First-principles data

[r2SCAN+rVV10] BiGe₂SbTe₅ (P3m1): hole mass (harmonic mean over directions) = 0.089 m_e
[PBE+U] TiSiO4 (P4122) (remark: doubtful): hole mass (harmonic mean over directions) = 1.510 m_e
[GGA-PBEsol] AgCuBr₂ (R3̄m), on the lattice of AgCuCl2 (remark: doubtful): hole mass (harmonic mean over directions) = 0.407 m_e
[LDA] rutile TiO₂ (P4₂/mnm), +0.75% shear strain between [100] and [001]: hole mass (harmonic mean over directions) = 2.710 m_e, energy relative to the unstrained cell = 0.225 meV/atom, shear stress = 0.955 GPa; vs experiment: unstrained TiO2 (anatase, I41/amd): hole mass = 0.8 m_e
[GGA-PBE] ordered Ge₀.₂₅Si₀.₇₅O₂ (C2/m): hole mass (harmonic mean over directions) = 1.299 m_e
[GLLB-SC] AuCl (P4₂/ncm): hole mass (harmonic mean over directions) = 0.793 m_e
[GGA-PBEsol] ordered SnGe₀.₅Si₁.₅N₄ (Pm), +1% biaxial strain in the (001) plane, other dimensions held (remark: doubtful): hole mass (harmonic mean over directions) = 1.455 m_e
[GGA-PBEsol] ordered Al₀.₇₅Ga₀.₂₅P (P4̄3m), +0.8% biaxial strain in the (111) plane: hole mass (harmonic mean over directions) = 0.305 m_e
[GGA-PBE] RbCdF3 (Pm-3m) (remark: doubtful): hole mass (harmonic mean over directions) = 0.887 m_e
[LDA] GeSi₂O₆ (C222), -1% biaxial strain in the (100) plane (remark: doubtful): hole mass (harmonic mean over directions) = 2.618 m_e
[PW91] GeSe, sheet, +3% uniaxial strain along a shortest lattice vector: hole mass (harmonic mean over directions) = 0.261 m_e, energy relative to the unstrained cell = 3.792 meV/atom, uniaxial stress, positive in tension = 0.936 N/m
[LDA] GeTi₃O₈ (R3m), +2.4% biaxial strain in the (0001) plane (remark: doubtful): hole mass (harmonic mean over directions) = 1.552 m_e
[GLLB-SC] GaAlN2 (P3m1), -1% biaxial strain in the (0001) plane: hole mass (harmonic mean over directions) = 0.752 m_e
[GGA-PBE] Cd₆SSe₂Te₃ (Cm) (remark: doubtful: the gap is so narrow that the bands may be inverted): hole mass (harmonic mean over directions) = 0.132 m_e
[r²SCAN] ordered Sn₀.₅Si₀.₅O₂ (Imm2), at 7.5 GPa (remark: doubtful): hole mass (harmonic mean over directions) = 3.942 m_e
[GLLB-SC] ordered Ga₀.₅Al₀.₅As₀.₅P₀.₅ (Pm), -3% uniaxial strain along [010]: hole mass (harmonic mean over directions) = 0.259 m_e